{"compound": "CaAgAsS4", "space_group": "I-4, No. 82", "method": "SevenNet-0 (machine-learned potential)", "remark": "without LO-TO splitting", "ω_max(Γ) [cm⁻¹]": 380}